orthorhombic barium gadolinium gold selenide BaGdAuSe₃ (space group No. 63) by r2SCAN+rVV10 => energy above hull 3 meV/atom, cohesive energy 4.82 eV/atom, density 7.56 g/cm³, formation energy with spin-orbit coupling -1.740 eV/atom
rhombohedral lanthanum niobium oxide La₆NbO₁₂ (space group No. 148) by DFT (r2SCAN) => electrons per atom (filled shells, La 5d) 1.1, band centre from the Fermi level (filled shells, La 5d) -1.93 eV, electrons per atom (filled shells, La 4f) 0.2, band centre from the Fermi level (filled shells, La 4f) -0.99 eV, electrons per atom (filled shells, Nb 4d) 2.5, band centre from the Fermi level (filled shells, Nb 4d) -3.06 eV
antiperovskite Nd₃InC by DFT (r2SCAN) => interband ε2 (0.5 eV) 33, interband ε2 (0.75 eV) 29, interband ε2 (1 eV) 19, interband ε2 (1.25 eV) 15, interband ε2 (1.5 eV) 15, interband ε2 (2 eV) 20
monoclinic C₁₆H₂₁NO₂ (space group No. 4) by r2SCAN+rVV10 => field gradient Vzz (N) -8.62 ×10²¹ V/m², field gradient's asymmetry (N) 0.15, quadrupole coupling size (N) 4.26 MHz, highest NQR line (N) 3.36 MHz
tetragonal magnesium platinum germanide Mg₅Pt₄Ge (space group No. 123) by DFT (r2SCAN) => nearest neighbours (Mg–Pt) 2.70 Å, nearest neighbours (Mg–Ge) 2.86 Å
tetragonal Ti-Pd-Ag compound Ti₈PdAg₃ (space group No. 123) by DFT (r2SCAN) => interband ε2 (3 eV) 12, interband ε2 (5 eV) 6.2
V3O4F2 (space group P-1) by r2SCAN+U => hole mass (at 9° from [101]) 2.4 m_e, hole mass (at 17° from [10−1]) 4.2 m_e, hole mass (at 10° from the normal to the ac plane) 7.6 m_e
monoclinic calcium vanadium oxide CaV₄O₆ (space group No. 11) by r2SCAN+U => distance to the next valence band of its spin 0.00 eV
hexagonal Zr-Cu-Au-Al compound ZrCuAuAl (space group No. 186) by DFT (r2SCAN) => unscreened plasma energy of free electrons 3.40 eV, least unscreened plasma energy over polarisations 2.89 eV, lowest plasmon 14.04 eV, sunlight absorbed by an opaque piece 49 %, daylight through a 10 nm film 20 %, width of hyperbolic range 0.00 eV
monoclinic iron palladium telluride Fe₂Pd₈Te (space group No. 12) by DFT (r2SCAN) => magnetic moment 0.76 μB per atom
monoclinic ordered AuIn₀.₇₅Ga₀.₂₅ (space group No. 13) by DFT (r2SCAN) => mean Bader basin volume (Au) 24.0 Å³, mean Bader basin volume (In) 18.8 Å³, mean Bader basin volume (Ga) 14.9 Å³
orthorhombic C₁₅H₈F₂O (space group No. 31) by r2SCAN+rVV10 => electron mass (along b) 3.6 m_e
rhombohedral rubidium lead uranium oxide Rb₂PbU₃O₁₂ (space group No. 166) by DFT (r2SCAN) => mean Bader charge (Rb) 0.94 e, mean Bader charge (Pb) 2.21 e, mean Bader charge (U) 3.03 e, mean Bader charge (O) -1.10 e
monoclinic silver diphosphide (AgP₂) (space group No. 14) by DFT (r2SCAN) => mean Bader charge (Ag) 0.22 e, mean Bader charge (P) -0.11 e
hexagonal calcium copper antimonide Ca₆CuSb₂ (space group No. 189) by r2SCAN+rVV10 => width of hyperbolic range 0.15 eV, mean interband ε2 from 800 to 2500 nm 22
orthorhombic magnesium titanium oxide MgTi₂O₄ (space group No. 74) by r2SCAN+U => electrons per atom (filled shells, Ti 3d) 2.2, band centre from the valence band top (filled shells, Ti 3d) -3.60 eV, electrons per atom (filled shells, O 2p) 5.1, band centre from the valence band top (filled shells, O 2p) -5.23 eV
hexagonal Nb-Ru-Sn compound NbRuSn (space group No. 189) by DFT (r2SCAN) => colour CIELAB (L*) 80, colour CIELAB (a*) -1, colour CIELAB (b*) -1, colour CIELAB (C*) 1
Rb2YInI6 (space group R3) by r2SCAN+rVV10 => mean Bader charge (Rb) 0.86 e, mean Bader charge (Y) 1.97 e, mean Bader charge (In) 0.65 e, mean Bader charge (I) -0.72 e
CdSb2F12 (space group P-1) by r2SCAN+rVV10 => energy above hull 0.0 meV/atom, cohesive energy 3.69 eV/atom, density 4.70 g/cm³, formation energy with spin-orbit coupling -2.512 eV/atom
monoclinic rubidium cerium magnesium sulfide Rb₂Ce₂MgS₆ (space group No. 12) by r2SCAN+rVV10 => hole mass (along a) 2.5 m_e, hole mass (along b) 2.9 m_e, hole mass (normal to the ab plane) 9.1 m_e
MgGa2Br8 (space group C2/m) by r2SCAN+rVV10 => field gradient Vzz (Mg) 0.64 ×10²¹ V/m², field gradient's asymmetry (Mg) 0.29, quadrupole coupling size (Mg) 3.07 MHz, highest NQR line (Mg) 0.905 MHz, field gradient Vzz (Ga) -3.93 ×10²¹ V/m², field gradient's asymmetry (Ga) 0.64
orthorhombic zirconium niobium boride ZrNbB₂ (space group No. 38) by DFT (r2SCAN) => elastic constant (C44) 182 GPa, elastic constant (C55) 185 GPa, elastic constant (C66) 220 GPa
tetragonal Mg-Ni-Ga compound Mg₂NiGa₈ (space group No. 123) by DFT (r2SCAN) => mean Bader charge (Mg) 1.60 e, mean Bader charge (Ni) -0.57 e, mean Bader charge (Ga) -0.33 e
orthorhombic calcium indium silicide Ca₂InSi (space group No. 38) by DFT (r2SCAN) => mean Bader charge (Ca) 1.37 e, mean Bader charge (In) -1.13 e, mean Bader charge (Si) -1.61 e
Bi3CuO6 (space group P2/m) by DFT (r2SCAN) => electron effective mass 2.50 electron masses
tetragonal Ca-Au-Ga-Al compound CaAuGaAl₂ (space group No. 107) by DFT (r2SCAN) => mean Bader basin volume (Ca) 14.1 Å³, mean Bader basin volume (Au) 34.6 Å³, mean Bader basin volume (Ga) 28.1 Å³, mean Bader basin volume (Al) 10.8 Å³
hexagonal Mo-Cr-Ir compound MoCrIr₆ (space group No. 187) by DFT (r2SCAN) => interband ε2 (0.5 eV) 104, interband ε2 (0.75 eV) 55, interband ε2 (1 eV) 44, interband ε2 (1.25 eV) 36, interband ε2 (1.5 eV) 34, interband ε2 (2 eV) 39
tetragonal Rh-Ir-In compound Rh₄IrIn₅ (space group No. 123) by DFT (r2SCAN) => states at the Fermi level per eV per atom of its element (Rh 4d) 0.42, states at the Fermi level per eV per atom of its element (Ir 5d) 0.33, states at the Fermi level per eV per atom of its element (In 5s) 0.020, states at the Fermi level per eV per atom of its element (In 5p) 0.15
monoclinic CsCuCrTe₂Se (space group No. 11) by r2SCAN+rVV10 => plasma frequency 2.09 eV, rms Fermi velocity 4.20 ×10⁵ m/s, resistivity times mean free path 51.9 ×10⁻¹⁶ Ω m², lowest plasma frequency 0.18 eV, highest plasma frequency 3.09 eV, resistivity times mean free path along best axis 24.9 ×10⁻¹⁶ Ω m²
tetragonal lanthanum palladium antimonide La₂Pd₂Sb (space group No. 127) by DFT (r2SCAN) => wavelength (dip in reflectance) 510 nm, reflectance (dip in reflectance) 40 %
Ba3Zn8Ga3 (space group C2/m) by DFT (r2SCAN) => permittivity at 633 nm (ε1) -1.3, permittivity at 633 nm (ε2) 23
cubic copper titanium sulfide Cu₃TiS₄ (space group No. 215) by DFT (r2SCAN) => magnetisation 0.059 T, spin polarisation at Fermi level -60 %